| formula | symmetry | functional | remark | result |
|---|---|---|---|---|
| (331) MgZr8 surface | Cmcm | r2SCAN | - | workfunction 3.75 eV |
| moganite (SiO2) | C2/c | an optimally tuned hybrid (PBE-based) | - | calculated direct–fundamental bandgap difference (optimally tuned hybrid functional) 0.19 eV; tuned short-range Fock exchange fraction α 39.2 %; spread of the WF selected for tuning 1.31 Å² |
| Bi2TeS2 | R3m | r2SCAN+rVV10 | without LO-TO splitting | highest optical phonon frequency at Γ 244 1/cm |
| CuGeAsTe | Pca2_1 | r2SCAN | - | heat of formation -0.07 eV atom⁻¹ |